{"formula": "monoclinic C₉H₁₂INO₃", "sg": "P2₁, monoclinic", "xc": "r²SCAN+rVV10", "gap slope with pressure [meV/GPa]": -197, "computed gap slope with log volume [eV]": 2.98, "computed least direct gap slope with log volume [eV]": 2.87, "hydrostatic bulk modulus [GPa]": 15.1}
{"formula": "chalcopyrite BeSiAs₂", "xc": "r²SCAN", "gap slope with pressure [meV/GPa]": -20.1, "computed gap slope with log volume [eV]": 1.69, "computed least direct gap slope with log volume [eV]": 2.00, "hydrostatic bulk modulus [GPa]": 83.9}
{"formula": "tetragonal CaMn₂F₆", "sg": "P4₂/mnm, tetragonal", "xc": "r²SCAN+U", "gap slope with pressure [meV/GPa]": -24.9, "computed gap slope with log volume [eV]": 2.11, "log moment slope with log volume": 0.06, "hydrostatic bulk modulus [GPa]": 84.9}
{"formula": "orthorhombic KF·2H₂O", "sg": "Pmc2₁, orthorhombic", "xc": "r²SCAN+rVV10", "gap slope with pressure [meV/GPa]": 74.8, "computed gap slope with log volume [eV]": -1.97, "computed least direct gap slope with log volume [eV]": -2.11, "hydrostatic bulk modulus [GPa]": 26.3}
{"formula": "BiAsO4", "sg": "Pmn21", "xc": "r²SCAN", "gap slope with pressure [meV/GPa]": 9.0, "computed gap slope with log volume [eV]": -0.45, "computed least direct gap slope with log volume [eV]": -0.97, "hydrostatic bulk modulus [GPa]": 50.5}
{"formula": "triclinic C₈H₅BrO₄", "sg": "P-1, triclinic", "xc": "r²SCAN+rVV10", "gap slope with pressure [meV/GPa]": -195, "computed gap slope with log volume [eV]": 2.70, "computed least direct gap slope with log volume [eV]": 1.52, "hydrostatic bulk modulus [GPa]": 13.8}
{"formula": "Na4CrSbO6", "sg": "C2", "xc": "r²SCAN+U", "gap slope with pressure [meV/GPa]": 36.3, "computed gap slope with log volume [eV]": -3.67, "computed least direct gap slope with log volume [eV]": -3.69, "log moment slope with log volume": 0.11, "hydrostatic bulk modulus [GPa]": 101}
{"formula": "Al2(B3O7)(OH)", "sg": "Pnma", "xc": "r²SCAN", "gap slope with pressure [meV/GPa]": 49.9, "computed gap slope with log volume [eV]": -1.36, "computed least direct gap slope with log volume [eV]": -1.75, "hydrostatic bulk modulus [GPa]": 27.3}